Calculated properties

DFT (r2SCAN) gives Sc3Zn4Si2 (P-62m) a density of states within about 0.2 eV of the Fermi level of 0.343 states/eV per atom, a shear modulus (Hill average) of 78.19 GPa, a Young's modulus (Hill average) of 186.9 GPa, an elastic constant C11 of 192.3 GPa, an elastic constant C12 of 46.44 GPa and an elastic constant C13 of 64.11 GPa. optB86b-vdW gives hafnium molybdenum nitride (HfMo₃N₂) (P4mm, no. 99) a density of states within about 0.2 eV of the Fermi level of 0.498 states/eV per atom. DFT (LDA) gives rubidium tantalum bromide (Rb₂TaBr₆) (Fm3̄m, no. 225) a density of states within about 0.2 eV of the Fermi level of 0.777 states/eV per atom. DFT (r2SCAN) gives barium bismuth arsenide (Ba₃BiAs₄) (Immm, no. 71) (+2.25% [001] uniaxial strain, lateral dimensions fixed) (remark: doubtful) a density of states within about 0.2 eV of the Fermi level of 0.315 states/eV per atom. hybrid DFT (HSE06) predicts that the Ni-Sn-Cu-In compound Ni₂SnCuIn₂ (P6̄m2, no. 187) has a density of states within about 0.2 eV of the Fermi level of 0.393 states/eV per atom. SCAN predicts that the Sr-Ni-Cu-Au compound SrNiCuAu (Pm, no. 6) ((100) biaxial strain, ε = +1%) has a density of states within about 0.2 eV of the Fermi level of 0.473 states/eV per atom. DFT (LDA) predicts that 2H-vanadium disulfide (shear strain of +3.6% between the [11̄00] and [0001] directions) has a density of states within about 0.2 eV of the Fermi level of 1.028 states/eV per atom and a largest spin moment on one atom of 0.024 μB. DFT (r2SCAN) predicts that MnCo2Se4 (C2/m) has a density of states within about 0.2 eV of the Fermi level of 0.199 states/eV per atom, a spin polarisation near the Fermi level of 97.74 % and a largest spin moment on one atom of 4.129 μB. rVV10 predicts that UAg2 (Cmcm) has a density of states within about 0.2 eV of the Fermi level of 1.820 states/eV per atom, a spin polarisation near the Fermi level of 58.56 % and a largest spin moment on one atom of 2.482 μB. DFT (r2SCAN) gives the Cd-Ni compound CdNi₅ (P6̄2m, no. 189) a density of states within about 0.2 eV of the Fermi level of 1.302 states/eV per atom, a spin polarisation near the Fermi level of -73.31 % and a largest spin moment on one atom of 0.711 μB. SCAN+rVV10 gives the Ta-W-Ti compound Ta₂W₃Ti₂ (R3̄m, no. 166) a density of states within about 0.2 eV of the Fermi level of 1.090 states/eV per atom. DFT (LDA) predicts that InGa₃N₃Sb (P3m1, no. 156) has a density of states within about 0.2 eV of the Fermi level of 0.179 states/eV per atom. GFN1-xTB (tight binding) gives niobium selenide (Nb₂Se₃) (P2₁/m, no. 11) a density of states within about 0.2 eV of the Fermi level of 0.997 states/eV per atom. r²SCAN+rVV10 gives the Cs-Na-Mg-Pb compound CsNaMgPb (Ama2, no. 40) (uniaxially strained by +1.5% along [001]) (remark: doubtful: the average over energy may be far from the value at the Fermi level itself, and can even change the other way) a density of states within about 0.2 eV of the Fermi level of 0.328 states/eV per atom. DFT (r2SCAN) predicts that RuNi2Cu2 (Imm2) has a density of states within about 0.2 eV of the Fermi level of 1.091 states/eV per atom. hybrid DFT (HSE06) predicts that lanthanum scandium phosphide (LaScP₂) (R3̄m, no. 166) has a density of states within about 0.2 eV of the Fermi level of 0.057 states/eV per atom. DFT-PBEsol gives AlB₂N₂Sb (P3m1, no. 156) (at the lattice parameters of AlB₂N₂As) a density of states within about 0.2 eV of the Fermi level of 0.172 states/eV per atom. r²SCAN+rVV10 gives the W-Ta-Ni compound W₅TaNi₂ (P4̄m2, no. 115) a density of states within about 0.2 eV of the Fermi level of 1.113 states/eV per atom. DFT-PBEsol gives the Sn-Bi compound Sn₃Bi (I4̄2d, no. 122) a density of states within about 0.2 eV of the Fermi level of 0.498 states/eV per atom. hybrid DFT (HSE06) gives the W-Ru-Ni compound W₂Ru₃Ni (Cm, no. 8) a density of states within about 0.2 eV of the Fermi level of 0.725 states/eV per atom. N12-SX gives Mg3TiRh4 (P4/mmm) (+3.6% uniaxial strain along [001]) a density of states within about 0.2 eV of the Fermi level of 0.265 states/eV per atom. SCAN gives lead mercury telluride (PbHgTe₂) (Amm2, no. 38) a density of states within about 0.2 eV of the Fermi level of 0.564 states/eV per atom. rev-vdW-DF2 predicts that the V-Mo-Ru compound V₅MoRu₄ (P4/mmm, no. 123) has a density of states within about 0.2 eV of the Fermi level of 1.256 states/eV per atom. r²SCAN+rVV10 predicts that Mo₄AlGeC₂ (P6̄m2, no. 187) (+2.4% (101̄0) biaxial strain, out-of-plane dimension fixed) has a density of states within about 0.2 eV of the Fermi level of 0.580 states/eV per atom, an energy relative to the unstrained cell of 23.11 meV/atom and a mean in-plane stress, positive in tension of 10.93 GPa.